Computed values

With r2SCAN+rVV10//rev-vdW-DF2, we obtain for COOH on the cymene-covered Ru(10-15) surface (0.6 cymene nm⁻²) (1.69 nm² cell, cymene: p-cymene) (remark: the same calculation in rev-vdW-DF2 missed its lab check on clean surfaces; the search may have missed a lower arrangement of the layer; the clean surface's cell may differ in width) a weakening of adsorption relative to the clean surface (positive if weaker) of -0.07 eV.